When the reaction O-H* + HfCl4 → O-HfCl3* + HCl at a full inhibitor layer of (dimethylamino)trimethylsilane (bound by SiMe3(NMe2) + H* → SiC3H9* + C2H7N; 2.7 per nm²) on amorphous Al2O3 with 7.2 OH per nm² (1.11 nm² cell, gas at 10 Pa) is calculated with transition-state theory on r²SCAN+rVV10 (remark: not checked against measurements; one patch of a glass that a learned potential made; the slab has a lower form; with estimated vibrations), the log10 of the net rate per site in s⁻¹, ignoring competing reactions (150 °C) is -0.8, the log10 of the net rate per site in s⁻¹, ignoring competing reactions (250 °C) is -0.9 and the log10 of the net rate per site in s⁻¹, ignoring competing reactions (350 °C) is -1.0.

When aluminum-site scandium in beta-nickel monoaluminide is calculated with PBEsol (remark: not checked against measurements), the isotropic principal value of the elastic dipole (positive if it expands the crystal) is 7.4 eV.

We ran LAK on r²SCAN geometries on an O atom (bonded to 1 In, 1 Ga and 2 Zn; 2.45 Å from the defect) at an O vacancy (charge +2; the missing O was bonded to 2 In and 2 Zn; nearest metals In at 2.0 Å, In at 2.2 Å, Zn at 2.7 Å, Zn at 3.2 Å and Zn at 3.7 Å) in amorphous oxide with a metal composition of In:Ga:Zn = 1:3:2 (remark: such values missed their lab check; a learned potential made the glass; the sign means little, as η is near 1) and found that its quadrupole coupling C_Q of ¹⁷O is -3.33 MHz.

We ran HSE06 (relaxed in HSE06) on the self-trapped-hole peroxide state (q = +2) in a-In-Ga-Zn-O with In:Ga:Zn = 1:3:6 (VBM-site average) (remark: a learned potential made the glass; not checked against measurements, and a related check on crystals missed) and found that its effective correlation energy U is -0.49 eV.

When a copper interstitial in low quartz (silicon(IV) oxide) (most favourable atomic arrangement for each defect charge) is calculated with HSE06 (remark: energies and stresses disagree on it; not checked against measurements), the relaxation volume (charge +2, Fermi level at the valence band top) is -0.7 Å³ and the relaxation volume (charge +2, Fermi level at the conduction band bottom) is 32.9 Å³.

When Al(C2H3O2)(H2O)5²⁺ (aq) (octahedral, singlet, ligand bound by 1 carboxyl O; ligand, in any protonation state: acetate) is calculated with ωB97M-V/SMD//B3LYP-D4 with no outer waters, the intrinsic atomic orbital charge on Al is 1.54 e, the intrinsic atomic orbital charge on the acetate ligand is -0.56 e, the mean intrinsic atomic orbital charge per water ligand is 0.20 e and the intrinsic atomic orbital charge on the most positive H is 0.458 e.

We ran r2SCAN on an unsupported (111) film with a thickness of 3.07 nm, made of cobalt disilicide in Fm-3m (30-atomic-layer slab, both surfaces Si-terminated, unrelaxed spacing of 0.77 Å to the subsurface Co layer, ordered H adlayer (8.2 atoms/nm²) on the top surface, T = 300 K, transport along [10-1]) (remark: not checked against measurements) and found that its ballistic conductance per width is 27.4 G₀/nm, its ballistic conductance per cross-sectional area is 0.693 ×10¹⁵ S/m², its ratio to the bulk's ballistic conductance per area is 0.868, its ratio to the bulk's conductivity (at the same constant relaxation time) is 0.726 and its ratio to the clean film's ballistic conductance (along the same crystal direction) is 0.916.

We ran RPBE-D3(0) on r²SCAN+rVV10 geometries on one O2 molecule on free-standing monolayer h-BN with a six-atom hole (one ring) whose 6 rim atoms each carry one H (at the transition state for passing through) (remark: the molecule can also react with the sheet) and found that its net spin moment is 2 μB.